Computed values

Ta2Nb2Ru (110) [I4/mmm, no. 139], t_film = 9.0 Å by SevenNet-l3i5 (machine-learned potential) => surface formation energy 1.99 J/m²
ZrIrCuAl (110) [F-43m, no. 216], t_film = 6.6 Å by DFT (r2SCAN) => surface formation energy 1.70 J/m²
WNi3 (0001) [P63/mmc, no. 194], t_film = 8.4 Å by hybrid DFT (HSE06) (remark: doubtful: it includes the strain energy of another functional's geometry) => surface formation energy 2.37 J/m²
Hg3Se2Te [Cc], (010) surface, 20.0 Å film by r2SCAN+D4+SOC (remark: doubtful: it includes the strain energy of another functional's geometry) => surface formation energy 0.25 J/m²
Sr2Pd4P3 (100) [I-4m2, no. 119], t_film = 4.2 Å by PET-OMat-S (machine-learned potential) => surface formation energy 0.94 J/m²
Hf3Ir2CuAl3 (10-10) [P-62m, no. 189], t_film = 12.4 Å by DFT (LDA) (remark: doubtful: it includes the strain energy of another functional's geometry) => surface formation energy 2.64 J/m²
BaYIn2 (110) [P4/mmm, no. 123], t_film = 11.0 Å by GAM (remark: doubtful: it includes the strain energy of another functional's geometry) => surface formation energy 0.66 J/m²
AgCu6 (110) [Immm, no. 71], t_film = 6.3 Å by PET-OMAD-S (machine-learned potential) => surface formation energy 1.49 J/m²
ordered SrSe0.8Te0.2 (100) [I4/m, no. 87], t_film = 9.9 Å by DFT-PBEsol => surface formation energy 0.53 J/m²
Ga5P2As2Sb (100) [C2, no. 5], t_film = 4.5 Å by TM (remark: doubtful: it includes the strain energy of another functional's geometry) => surface formation energy 1.20 J/m²
Ca4PtAu (101) [P4/mmm, no. 123], t_film = 16.2 Å by HISS (remark: doubtful: it includes the strain energy of another functional's geometry) => surface formation energy 0.43 J/m²
ScNbN2 (11-20) [P63/mmc, no. 194], t_film = 6.1 Å by mBEEF (remark: doubtful: it includes the strain energy of another functional's geometry) => surface formation energy 2.79 J/m²
LaRhPdIn2 [P4/nmm], (100) surface, 9.1 Å film by DFT (r2SCAN) => surface formation energy 0.87 J/m²
MgCdSSe (010) [Pm, no. 6], t_film = 14.6 Å by DFT (LDA) (remark: doubtful: it includes the strain energy of another functional's geometry) => surface formation energy 0.55 J/m²
Na4GaI5 [C2/m], (100) surface, 13.1 Å film by DFT-PBEsol => surface formation energy 0.30 J/m²
Ti2WSi2 [P4/mbm], (101) surface, 10.6 Å film by DFT (LDA) (remark: doubtful: it includes the strain energy of another functional's geometry) => surface formation energy 2.83 J/m²
L12 Fe3Ge (311), t_film = 5.4 Å by MACE-MPA-0 (machine-learned potential) => surface formation energy 2.04 J/m²
Co2Cu2Al (001) [I4/mmm, no. 139], t_film = 7.1 Å by EAM (force field) => surface formation energy 1.57 J/m²
V11Ir (001) [Immm, no. 71], t_film = 12.5 Å by r2SCAN+SOC (remark: doubtful: it includes the strain energy of another functional's geometry) => surface formation energy 2.94 J/m²
CsPO2H2 (100) [Pnma, no. 62], t_film = 12.7 Å by DFT-PBEsol => surface formation energy 0.14 J/m²
KTlS (100) [P21/m, no. 11], t_film = 5.6 Å by hybrid DFT (HSE06) => surface formation energy 0.16 J/m²
Mg2La3In (110) [P4/mmm, no. 123], t_film = 11.0 Å by DFT (r2SCAN) => surface formation energy 0.80 J/m²
Ti3MnPd4 (110) [P4/mmm, no. 123], t_film = 10.9 Å by DFT-PBEsol => surface formation energy 1.98 J/m²
La6RhSn2 (10-10) [P-62m, no. 189], t_film = 14.7 Å by SOGGA (remark: doubtful: it includes the strain energy of another functional's geometry) => surface formation energy 1.00 J/m²
MgZn2WN4 (100) [I-42m, no. 121], t_film = 9.4 Å by N12 (remark: doubtful: it includes the strain energy of another functional's geometry) => surface formation energy 2.14 J/m²
PdSe2 [Pa-3], (010) surface, 15.0 Å film by PET-OMat-S (machine-learned potential) => surface formation energy 0.20 J/m²
MgCuZn2Se4 (100) [I-42m, no. 121], t_film = 14.0 Å by DFT (LDA) (remark: doubtful: it includes the strain energy of another functional's geometry) => surface formation energy 0.68 J/m²
HfWO4 (100) [I41md, no. 109], t_film = 10.2 Å by hybrid DFT (HSE06) (remark: doubtful: it includes the strain energy of another functional's geometry) => surface formation energy 1.06 J/m²
Cs3F2Cl (10-10) [P-3m1, no. 164], t_film = 15.2 Å by PBEsol+D3(BJ) (remark: doubtful: it includes the strain energy of another functional's geometry) => surface formation energy 0.47 J/m²
LaYNiCu (110) [F-43m, no. 216], t_film = 4.9 Å by PET-OMat-S (machine-learned potential) => surface formation energy 0.59 J/m²
TiPo [P63/mmc], (10-10) surface, 12.9 Å film by DFT-PBEsol => surface formation energy 0.38 J/m²
Ni8SnAs2 (001) [P-1, no. 2], t_film = 18.0 Å by WC (remark: doubtful: it includes the strain energy of another functional's geometry) => surface formation energy 1.86 J/m²